DFT results

epsilon-TaN in P-62m, hexagonal, Li on the Ta site (LiTa) (6-fold site), 1 in 18 by DFT (PBEsol) → substitution energy 1.71 eV
(001)-oriented CaAs2 surface in Pnma, orthorhombic, 10.4 Å film by DFT (PBEsol) → calculated band gap 0.00 eV
(010)-oriented YZrSe3 surface in P21/m, monoclinic, 5.7 Å film by r²SCAN+SOC → work function 4.29 eV
Ca2AlF8, (100) slab, about 13 Å thick (on the ordered crystal's own axes) by optB88-vdW → calculated band gap 0.00 eV
Hf6N2O in P-31m, neutral N vacancy, 27-atom cell by DFT (r2SCAN) → mean outward shift of the defect site's first shell of neighbours 0.058 Å, largest shift of a host atom 0.061 Å
(010)-oriented Si3Ge2Sn surface in Cm, monoclinic, 6.0 Å film, hydrogen-capped by vdW-DF2 (remark: doubtful: it includes the strain energy of another functional's geometry) → surface energy relative to the bulk and H2 molecules 0.241 J/m²
Ba3Hf2O7 in I4/mmm, tetragonal, Sr on the Ba site (SrBa) (9-fold site), 1 in 6 by DD-PBE0 → calculated widest gap near the Fermi level 5.642 eV, calculated gap between filled and empty levels 5.642 eV
HfZr2N3 in P-6m2, hexagonal, neutral vacant Zr site (VZr) (site 3 of 3), 48-atom cell by HISS → density of states within about 0.4 eV of the Fermi level 0.198 states/eV per atom